Calculated properties

Crystal & Symmetry & Method & Result \\
\hline
orthorhombic barium indate (Ba$_{2}$In$_{2}$O$_{5}$) & Pmm2 & DFT-r2SCAN & gap slope with pressure -7.6 meV/GPa; theoretical gap slope with log volume 0.82 eV; theoretical least direct gap slope with log volume -4.05 eV; hydrostatic bulk modulus 107 GPa \\
orthorhombic YZrCo$_{2}$Zn & Imm2 & DFT-r2SCAN & bulk modulus 111 GPa \\
rhombohedral LaIrH$_{6}$ & R-3m & DFT-HSE06 & theoretical least direct gap 3.31 eV; theoretical band gap with spin-orbit coupling 3.14 eV; theoretical least direct gap with spin-orbit coupling 3.14 eV \\
orthorhombic CrFeRh$_{2}$ & Pmmm & DFT-r2SCAN & resistivity times mean free path along worst axis 14.5 ×10⁻¹⁶ Ω m² \\